First-principles data

## Sn-doped monoclinic ZrO₂ (P21/c) with 25% of cation sites substituted, zero pressure, one Zr₂₄Sn₈O₆₄ SQS
r2SCAN+rVV10 results
mean Born charge of tin: 4.50 e
mean Born charge of zirconium: 5.27 e
mean Born charge of oxygen: -2.54 e

## low-density amorphous InGaZnO₄ (5.53 g/cm³), In atom (bonded to 5 O; to 6 O without the defect; 3.39 Å from the defect) at interstitial H (charge -1; as a hydroxyl; nearest metals Ga at 2.3 Å, Ga at 2.4 Å, Ga at 3.0 Å, Ga at 3.0 Å and Ga at 3.1 Å)
r2SCAN meta-GGA results
remark: such values missed their lab check, which had only other elements; a learned potential made the glass; metals trap two of the electrons, and in HSE06 such forms are almost never as stable as charge +1; includes a lasting rearrangement of the glass
¹¹⁵In NQCC (C_Q): -111 MHz
asymmetry parameter η of the electric field gradient tensor: 0.68

## 1:1 complex formation in water (Sb(OH)₃ + NH₂OH ⇄ Sb(NH₂OH)(OH)₃), ligand, in any protonation state: hydroxylamine
PBE0-D3(BJ)/SMD//B3LYP-D4 with no outer waters results
remark: not checked against measurements, and ωB97M-V/SMD's mean absolute error on binding constants is 8.1 log units
log10(Keq) at T = 25 °C: -2.0

## pair of neutral Mg and Mn atoms in vacuum, spin treatment: unrestricted, state: lowest found
scalar-relativistic CCSD(T) results
remark: unlike r2SCAN's
number of spin-up minus spin-down electrons with the atoms 1.1 Å apart: 3